First-principles data

PBE gives the (110) facet of FePd₃ (Pmmm) (film thickness 4.5 Å) a magnetic moment per atom of 1.05 μB/atom.
PBE+D4 gives S-site As (As_{S}) in ordered In₀.₇₅Ga₀.₂₅Se₀.₇₅S₀.₂₅ (P3m1) (1-in-4 replacement) (remark: doubtful: it includes the strain energy of another functional's geometry) an energy of substitution of 1.86 eV.
PBEsol predicts that the (010) facet of aluminum niobate (Pnc2) (film thickness 11.5 Å) has a valence band maximum below the vacuum level of 7.26 eV.
PBEsol gives LaBiAl₂O₆ (P4/mmm) a direction-averaged hole mass m_h (harmonic mean) of 1.144 m0 and a mixing energy relative to LaAlO₃ and BiAlO₃ in the Pm3̄m structure of -3.326 meV/atom.
SevenNet-0 (machine-learned potential) gives the (010) facet of VRuO₄ (P2₁/c) (film thickness 4.7 Å) a γ_surf of 0.98 J m-2.
HSE06@PBE predicts that Ge₂N₂O (Cmc2₁) has a theoretical E_g (direct) of 4.123 eV.
PBE predicts that the (101) surface of KFe2As2 (I4/mmm) (7.1 Å film) has a N(E) within ~0.2 eV of E_F of 0.771 states/eV per atom, an electron spin polarization in an energy window around E_F of -52.03 % and a largest atomic spin magnetic moment of 2.296 Bohr magnetons.
PET-OMAD-S (machine-learned potential) predicts that a sheet of In2GaSe3 has a mixing enthalpy ΔH_mix with respect to GaSe and InSe in the same 2D structure of 3.456 meV/atom.